Computed values

[rVV10] Al2GaP3Ge3S3 (P31m, trigonal): volume = 23 Å^3/atom